Ru2Al3 (space group #139), vacancy-mediated Au diffusion, on Ru's site, paired with a vacancy of Ru, rich limits set by the pure elements or spontaneous vacancies, ignoring other compounds
functional: optB86b-vdW on r2SCAN geometries
remark: the same calculation in r2SCAN missed its lab check; an upper bound; diffusion in real samples may be far faster
Q with thermal equilibrium vacancies (Ru-rich limit): 5.40 eV
Q with thermal equilibrium vacancies (Al-rich limit): 3.73 eV